Q: What does ωB97M-V//ωB97X-D3(BJ) give for gaseous Mg(OAc)2 (name: bis(acetato)magnesium)?
A: The O 2p share of the orbital emptied by vertical ionization is 96 % and the root-mean-square radius of the orbital emptied by vertical ionization is 2.3 Å.

Task: estimate the ωB97M-V//ωB97X-D3(BJ) result for gaseous MnOCl2 (name: dichlorooxomanganese) (remark: spin-contaminated).
Answer: O 2p share of the orbital emptied by vertical ionization 68 %, Mn 3d share of the orbital emptied by vertical ionization 25 %, Cl 3p share of the orbital emptied by vertical ionization 6 % and root-mean-square radius of the orbital emptied by vertical ionization 1.3 Å

Task: estimate the ωB97M-V//ωB97X-D3(BJ) result for gaseous Ga(OH)3 (name: trihydroxogallium).
Answer: O 2p share of the orbital emptied by vertical ionization 99 % and root-mean-square radius of the orbital emptied by vertical ionization 1.7 Å

Task: estimate the ωB97M-V//ωB97X-D3(BJ) result for gaseous ZrCl3(OEt) (name: trichloro(ethoxo)zirconium).
Answer: O 2p share of the orbital emptied by vertical ionization 48 %, Cl 3p share of the orbital emptied by vertical ionization 25 %, H 1s share of the orbital emptied by vertical ionization 15 %, C 2p share of the orbital emptied by vertical ionization 9 % and root-mean-square radius of the orbital emptied by vertical ionization 2.2 Å

Q: What does ωB97M-V//ωB97X-D3(BJ) give for gaseous GeMe3(OAc) (name: (acetato)trimethylgermane)?
A: The O 2p share of the orbital emptied by vertical ionization is 86 %, the C 2p share of the orbital emptied by vertical ionization is 9 % and the root-mean-square radius of the orbital emptied by vertical ionization is 1.4 Å.

Q: What does ωB97M-V//ωB97X-D3(BJ) give for gaseous AsOF (name: fluorooxoarsenic)?
A: The O 2p share of the orbital emptied by vertical ionization is 75 %, the F 2p share of the orbital emptied by vertical ionization is 9 %, the As 4s share of the orbital emptied by vertical ionization is 8 %, the As 4p share of the orbital emptied by vertical ionization is 6 % and the root-mean-square radius of the orbital emptied by vertical ionization is 1.3 Å.

Task: estimate the ωB97M-V//ωB97X-D3(BJ) result for gaseous Sb(OMe)3 (name: trimethoxoantimony).
Answer: O 2p share of the orbital emptied by vertical ionization 55 %, Sb 5p share of the orbital emptied by vertical ionization 16 %, Sb 5s share of the orbital emptied by vertical ionization 12 %, H 1s share of the orbital emptied by vertical ionization 8 %, C 2p share of the orbital emptied by vertical ionization 6 % and root-mean-square radius of the orbital emptied by vertical ionization 1.9 Å

Q: What does ωB97M-V//ωB97X-D3(BJ) give for gaseous Cu(OMe) (name: methoxocopper)?
A: The O 2p share of the orbital emptied by vertical ionization is 71 %, the Cu 3d share of the orbital emptied by vertical ionization is 13 %, the H 1s share of the orbital emptied by vertical ionization is 11 % and the root-mean-square radius of the orbital emptied by vertical ionization is 1.4 Å.